Co2Be9Ge (P-4m2) / r2SCAN / net moment 0.0 μB per atom
Al4Ge3SiSe4 (Pm) / r²SCAN+rVV10 / net moment 0.0 μB per atom
FeGa4Al (I4/mcm) / r2SCAN / net moment 0.3 μB per atom
YPd3Bi3 (P4/nmm) / r²SCAN+rVV10 / net moment 0.0 μB per atom